DFT results

Task: estimate the TASK result for TaSbO5 [P-1].
Answer: calculated min. direct gap minus Eg (TASK mGGA) 0.17 eV

Task: estimate the GGA-PBEsol result for Re₆OsPt [P6̄m2, hexagonal].
Answer: bulk modulus K 387 GPa

Q: What does r2SCAN meta-GGA give for Sr₄LaIr [I4/m, tetragonal]?
A: The cell volume per atom is 45.5 Å³ per atom.

Q: What does HSE06 hybrid DFT give for CsCuZnTe₂ [I4̄m2, tetragonal]?
A: The calculated minimum direct energy gap is 1.71 eV, the calculated electronic band gap Eg with SOC included is 1.47 eV, the mass per unit volume is 5.61 g/cc and the energy above the lowest-energy combination of other phases is 3 meV/atom.

Q: What does GGA-PBEsol give for ordered ScHf₀.₅Ti₀.₅N₂ [R3̄m, rhombohedral]?
A: The net magnetization is 0.00 Bohr magnetons per atom.

Task: estimate the HSE06 hybrid DFT result for Al₅C₃N [P6₃/mmc, hexagonal].
Answer: calculated minimum direct energy gap 3.08 eV, mass per unit volume 3.09 g/cc and energy above the lowest-energy combination of other phases 45 meV/atom
When Al5C3N (P63mc) is measured, the density is 3.039 g/cm³ (X-ray density, X-ray diffraction).

Task: estimate the r2SCAN+U result for CsCuO [I4/mmm, tetragonal] (temperature: 300).
Answer: phonon thermal conductivity κph in the direction where it is highest, from the Boltzmann equation with r2SCAN+U at 300 K 1.34 W/(m K), orientation-averaged κph at 300 K with all elements monoisotopic (Boltzmann transport, r2SCAN with a Hubbard U correction) 1.23 W/(m K), Γ_4ph/Γ_total of heat-carrying phonons at 300 K (r2SCAN+U, BTE) 14.0 %, phonon mean free path at 50% cumulative lattice thermal conductivity at 300 K (BTE, r2SCAN+U) 13.1 nm, lattice thermal conductivity along the a axis at 300 K from the Boltzmann transport equation with r2SCAN+U 1.18 W/(m K) and κ_lat,b (300 K, BTE, r²SCAN+U) 1.18 W/(m K)

Task: estimate the r2SCAN meta-GGA result for a HfTa₂O₆(100) slab [P4₂/mnm, tetragonal].
Answer: γ_surf 0.93 J/m²